Calculated properties

Formula & Space group & Method & Result \\
\hline
SrPt$_{2}$In & Pmma, #51 & r²SCAN & 5d-projected electron count per Pt site in the occupied bands 9.1; centroid of the occupied Pt 5d PDOS (E$_{F}$ = 0) -3.00 eV; 5s-projected electron count per In site in the occupied bands 1.4; centroid of the occupied In 5s PDOS (E$_{F}$ = 0) -5.54 eV; 5p-projected electron count per In site in the occupied bands 2.3; centroid of the occupied In 5p PDOS (E$_{F}$ = 0) -2.51 eV \\
La$_{2}$Ni$_{3}$RuSi$_{4}$ & P-4m2, #115 & r²SCAN & 5d-projected electron count per La site in the occupied bands 2.4; centroid of the occupied La 5d PDOS (E$_{F}$ = 0) -2.98 eV; 4f-projected electron count per La site in the occupied bands 0.2; centroid of the occupied La 4f PDOS (E$_{F}$ = 0) -2.03 eV; 3d-projected electron count per Ni site in the occupied bands 8.8; centroid of the occupied Ni 3d PDOS (E$_{F}$ = 0) -2.30 eV \\
ScTaRuIr & F-43m, #216 & r²SCAN & 3d-projected electron count per Sc site in the occupied bands 1.9; centroid of the occupied Sc 3d PDOS (E$_{F}$ = 0) -3.44 eV; 5d-projected electron count per Ta site in the occupied bands 3.8; centroid of the occupied Ta 5d PDOS (E$_{F}$ = 0) -3.70 eV; 4d-projected electron count per Ru site in the occupied bands 7.4; centroid of the occupied Ru 4d PDOS (E$_{F}$ = 0) -3.19 eV \\
Y$_{2}$Fe$_{3}$Al$_{9}$ & Cmcm, #63 & r²SCAN & 4d-projected electron count per Y site in the occupied bands 2.4; centroid of the occupied Y 4d PDOS (E$_{F}$ = 0) -2.25 eV; 3d-projected electron count per Fe site in the occupied bands 6.9; centroid of the occupied Fe 3d PDOS (E$_{F}$ = 0) -1.98 eV; 3p-projected electron count per Al site in the occupied bands 2.2; centroid of the occupied Al 3p PDOS (E$_{F}$ = 0) -3.35 eV \\